At the rev-vdW-DF2 level, an ordered monolayer of the alkyne C12H5F17 (R-C≡CH → RCC* + ½ H2, R = 1H,1H,2H,2H-perfluorodecyl) on bare (100)-oriented TiN surface (remark: this kind of calculation missed its lab check) shows a packing density with the lowest energy per molecule (out of 2.8, 3.2 and 3.74) of 2.80 molecules/nm². According to r2SCAN+rVV10 on rev-vdW-DF2 geometries, an ordered monolayer of the carboxylic acid C13H23F3O2 (R-COOH → RCOO* + ½ H2, R = 12,12,12-trifluorododecyl) on clean tantalum (110) surface (remark: this kind of calculation missed its lab check; at one density or more, a carboxylate has bent over, and binds through its carbon too) has a packing density with the lowest energy per molecule (out of 3.26, 3.72 and 4.35) of 3.26 molecules/nm². At the BEEF-vdW on rev-vdW-DF2 geometries level, an ordered monolayer of the phosphonic acid C11H23O3P (R-PO(OH)2 → RPO3H* + ½ H2, R = undec-10-enyl) on clean platinum (111) surface (remark: this kind of calculation missed its lab check; at one density or more, includes a rearrangement of the surface) shows a packing density with the lowest energy per molecule (out of 3.75, 4.28 and 5) of 3.75 molecules/nm². At the r2SCAN+rVV10 on rev-vdW-DF2 geometries level, an ordered monolayer of the carboxylic acid C13H10O2 (R-COOH → RCOO* + H*, R = biphenyl-4-yl, H* on a surface anion) on bare rutile SnO2(110) (remark: this kind of calculation missed its lab check; sensitive to the slab's thickness; at one density or more, not every molecule is bonded to the surface; at one density or more, protons moved, so the layer isn't quite the equation's product) shows a packing density with the lowest energy per molecule (out of 2.33, 3.11 and 4.66) of 2.33 molecules/nm². According to BEEF-vdW on rev-vdW-DF2 geometries, an ordered monolayer of the amine C12H27N (R-NH2 → RNH2*, R = dodecyl) on clean rhenium (0001) surface (remark: this kind of calculation missed its lab check) has a packing density with the lowest energy per molecule (out of 3.81, 4.36 and 5.08) of 3.81 molecules/nm². According to BEEF-vdW on rev-vdW-DF2 geometries, an ordered monolayer of the carboxylic acid C5H10O2 (R-COOH → RCOO* + ½ H2, R = butyl) on bare CoSi2(111), ending in a Si-Co-Si trilayer (remark: this kind of calculation missed its lab check; at one density or more, includes a rearrangement of the surface) has a packing density with the lowest energy per molecule (out of 3.28, 4.1 and 5.47) of 4.10 molecules/nm². According to r2SCAN+rVV10 on rev-vdW-DF2 geometries, an ordered monolayer of the aminosilane C8H21NSi (O-H* + R-SiMe2(NMe2) → O-SiMe2R* + HNMe2, R = butyl) on hydroxylated wurtzite ZnO(0001), with 5.6 bridging OH per nm² (remark: this kind of calculation missed its lab check; the polar slab has an unscreened field) has a packing density with the lowest energy per molecule (out of 2.22 and 2.77) of 2.77 molecules/nm². At the rev-vdW-DF2 level, an ordered monolayer of the phosphonic acid C18H39O3P (R-PO(OH)2 → RPO3H* + ½ H2, R = octadecyl) on clean niobium (110) surface (remark: this kind of calculation missed its lab check) shows a packing density with the lowest energy per molecule (out of 3.72, 4.34 and 5.21) of 3.72 molecules/nm².